{"compound": "Ge3La4", "space_group": "I-43d", "method": "r2SCAN+rVV10", "mean atomic volume [Å^3/atom]": 29.2}
{"compound": "KSbSn", "space_group": "P63mc", "method": "r²SCAN", "magnetization M [μB per atom]": 0.00}
{"compound": "S2SnTa", "space_group": "P63/mmc", "method": "r²SCAN", "calculated density [g/cm3]": 7.19, "energy above the lowest-energy combination of other phases [meV/atom]": 1, "cohesive energy per atom [eV per atom]": 5.19, "DOS at E_F [per eV per atom]": 0.25, "observed": "density = 7.31 g/cm³ (density from cell, neutron powder diffraction)"}
{"compound": "AlAsO4", "space_group": "I-4", "method": "the RPA on formation and cohesion (on r2SCAN's orbitals)", "atomisation energy per atom within the random phase approximation (RPA) [eV per atom]": 4.92, "random-phase-approximation (RPA) formation energy [eV per atom]": -2.27, "observed": "AlAsO4 (P3121): formation enthalpy = -1431.1 kJ/mol (298.15 K)"}
{"compound": "MgSe4Zn3", "space_group": "I-42m", "method": "HSEsol", "magnetization M [μB per atom]": 0.00}
{"compound": "Ca4CdO5", "space_group": "C2/m", "method": "r²SCAN", "shear modulus [GPa]": 74, "tensile modulus [GPa]": 184}
{"compound": "SnTi4", "space_group": "Imma", "method": "r²SCAN", "incompressibility [GPa]": 106}
{"compound": "Al3As4In", "space_group": "P-43m", "method": "DD-RSH-CAM with spin-orbit coupling", "calculated bandgap difference (lowest direct − fundamental, DD-RSH-CAM) [eV]": 0.00}
{"compound": "BaO6W2(1 3 -2) slab", "space_group": "C2/m", "method": "r²SCAN", "surface formation energy [J/m²]": 0.68}
{"compound": "Cs2LiO4V", "space_group": "Cmc21", "method": "r²SCAN", "shear modulus [GPa]": 12, "tensile modulus [GPa]": 32}
{"compound": "Li2GeVO5", "space_group": "P4/nmm", "method": "r²SCAN", "ΔH_f [eV per atom]": -2.31}
{"compound": "GaMg2O6Sb", "space_group": "R3", "method": "r²SCAN", "ΔH_f [eV per atom]": -2.29}